| Formula | Space group | System | Method | Remark | Result |
|---|---|---|---|---|---|
| Tl₂AlF₆ | C2/m | - | mBEEF | - | mean density of states in a window of roughly ±0.2 eV centred on E_F 0.349 states/eV per atom |
| LuNi₅ | P6/mmm | - | SCAN | - | mean density of states in a window of roughly ±0.2 eV centred on E_F 0.733 states/eV per atom; spin polarization near E_F -52.11 %; maximum atom-resolved spin moment 0.485 μB |
| Ti₃ZnIn₂ | P4/mmm | - | SG4 | - | mean density of states in a window of roughly ±0.2 eV centred on E_F 0.953 states/eV per atom; isotropic shear modulus μ (Hill approximation) 58.50 GPa; VRH Young's modulus 149.6 GPa; c11 173.8 GPa; c12 73.64 GPa; c13 91.26 GPa |
| TaPt₂Se₃Te₃ | Cm | at 4 GPa | rVV10 | - | mean density of states in a window of roughly ±0.2 eV centred on E_F 0.511 states/eV per atom |
| Ti4MoGeSi2 | Imm2 | - | r2SCAN | - | mean density of states in a window of roughly ±0.2 eV centred on E_F 0.584 states/eV per atom |
| TiMoS₂Te₂ | P6̄m2 | on the lattice of HfMoS2Te2 | rev-vdW-DF2 | - | mean density of states in a window of roughly ±0.2 eV centred on E_F 0.692 states/eV per atom; spin polarization near E_F 27.92 %; maximum atom-resolved spin moment 0.166 μB; polycrystalline Poisson's ratio ν (Hill average) 0.235 |
| Pd₂GeSe₆ | C2/m | - | r2SCAN | - | mean density of states in a window of roughly ±0.2 eV centred on E_F 0.226 states/eV per atom |
| PbHgTe₂ | C2/m | - | r2SCAN | - | mean density of states in a window of roughly ±0.2 eV centred on E_F 0.267 states/eV per atom |
| In₂ScPd₃ | P4/mmm | - | M06-SX | - | mean density of states in a window of roughly ±0.2 eV centred on E_F 0.265 states/eV per atom |
| NiTaF6 | Fm-3m | - | r2SCAN | - | mean density of states in a window of roughly ±0.2 eV centred on E_F 1.487 states/eV per atom; spin polarization near E_F 29.68 %; maximum atom-resolved spin moment 1.439 μB |
| VCrGaC | P3̄m1 | - | r2SCAN | - | mean density of states in a window of roughly ±0.2 eV centred on E_F 0.526 states/eV per atom; isotropic shear modulus μ (Hill approximation) 134.3 GPa; VRH Young's modulus 328.9 GPa; c11 359.9 GPa; c12 92.70 GPa; c13 135.9 GPa |
| MgLa₃S | Pmmm | - | optB86b-vdW | - | mean density of states in a window of roughly ±0.2 eV centred on E_F 0.988 states/eV per atom |
| PtTe | P6₃/mmc | on the lattice of MgTe | LDA | - | mean density of states in a window of roughly ±0.2 eV centred on E_F 0.710 states/eV per atom; Fermi velocity averaged over the Fermi surface 4.927 10⁵ m/s |
| Cu₄ZnPb | P1̄ | on the lattice of Cu4ZnGe | PBEsol | doubtful: it relaxed to a cell whose proportions differ from the given one's by over 8% | mean density of states in a window of roughly ±0.2 eV centred on E_F 0.253 states/eV per atom |
| TaGeSe2 | P63/mmc | - | BEEF-vdW | - | mean density of states in a window of roughly ±0.2 eV centred on E_F 0.478 states/eV per atom |
| LiAgSi₂ | P6̄m2 | - | r2SCAN | - | mean density of states in a window of roughly ±0.2 eV centred on E_F 0.128 states/eV per atom; c11 11.18 GPa; c12 7.72 GPa; c13 0.19 GPa; c33 198.1 GPa; c44 -2.11 GPa |